First-principles data

crystal, space group, case, theory, result
tetragonal Sr21Nd6O26, I4/mmm, -, r²SCAN, polarised reflectance contrast ΔR at 555 nm 17 points
SrCaZn2O4, P21/c, "temperature: 300, mass of: Ca, mass: 173.0", "Boltzmann equation in r2SCAN, with Ca's mass set to 173", "coherence fraction κC/(κP + κC) at 300 K from r2SCAN BTE calculations with one element's mass modified 23.79 %; four-phonon contribution to the total scattering rate of heat-carrying phonons at 300 K with one element's mass modified (BTE, r2SCAN) 7.5 %; phonon mean free path at 50% cumulative lattice thermal conductivity at 300 K (BTE, r2SCAN, one element's mass changed) 17.2 nm; lattice thermal conductivity along the a axis at 300 K from the Boltzmann transport equation in r2SCAN with the atomic mass of one element changed 2.48 W/(m·K); b-axis lattice thermal conductivity at 300 K (BTE, r2SCAN) with the atomic mass of one element changed 1.77 W/(m·K); lattice thermal conductivity along the c axis at 300 K (BTE, r2SCAN, one element's mass modified) 2.00 W/(m·K)"
monoclinic Y2Zr4O11, Cm, -, r²SCAN, formation enthalpy -3.8 eV/atom
pyrite-type SnN2, -, -, r²SCAN, density 7.40 g/cm³; energy relative to the most stable decomposition products 358 meV per atom; atomisation energy per atom 3.93 eV/atom